First-principles data

rMS-RPBEl predicts that a slab model of the (0001) surface of Mg4PdAu2 (film thickness ~15 Å, plane indexed on the ordered lattice, Cd replacing the outermost Mg atoms) has an electron work function of 3.80 eV.
PBEsol predicts that the ordered Ga0.7Al0.3(110) surface (space group No. 12) (d_slab = 7.7 Å) has an electron work function of 4.43 eV.
r2SCAN predicts that the (100) surface of Ti2CoIn (space group C2/m) (12.3 Å film) has an electron work function of 2.94 eV.
vdW-DF2 predicts that the CoPdNi2(110) surface (space group No. 123) (d_slab = 9.1 Å) has an electron work function of 5.28 eV.
PBEsol predicts that the CuClI(010) surface (space group No. 2) (d_slab = 11.7 Å) has an electron work function of 6.26 eV.
r2SCAN predicts that the Ti2Ta(10-11) surface (space group No. 191) (d_slab = 6.8 Å) (remark: doubtful: a label or description may not fit the structure that was computed) has an electron work function of 4.55 eV.
PBEsol gives the La2Pt3PdSn2(11-20) surface (space group No. 156) (d_slab = 6.9 Å) an electron work function of 3.67 eV.
PBEsol predicts that a (10-10) film of CuSe2 (about 10 Å thick, with Te for the outermost Se) has an electron work function of 4.68 eV.
LDA predicts that the PtAu3In2(100) surface (space group No. 12) (d_slab = 12.7 Å) has an electron work function of 4.70 eV.
HSE06 gives the Sc5TiAs6(010) surface (space group No. 12) (d_slab = 17.0 Å) an electron work function of 3.67 eV.
N12 gives the Zr3MnAl3Si2(10-10) surface (space group No. 189) (d_slab = 22.7 Å) an electron work function of 3.41 eV.
r2SCAN predicts that the (11-20) surface of Co3PdNi2 (space group P-6m2) (6.3 Å film) has an electron work function of 4.45 eV.
PBEsol gives the Fe6Ga(10-11) surface (space group No. 166) (d_slab = 10.2 Å) an electron work function of 4.05 eV.
HSE06 gives the Ta8Pd(100) surface (space group No. 139) (d_slab = 9.6 Å) an electron work function of 3.73 eV.
rev-vdW-DF2 gives the TiAuZn2(110) surface (space group No. 216) (d_slab = 8.8 Å) an electron work function of 4.77 eV.
LDA predicts that the FeCo3Ge(110) surface (space group No. 63) (d_slab = 7.6 Å) has an electron work function of 4.53 eV.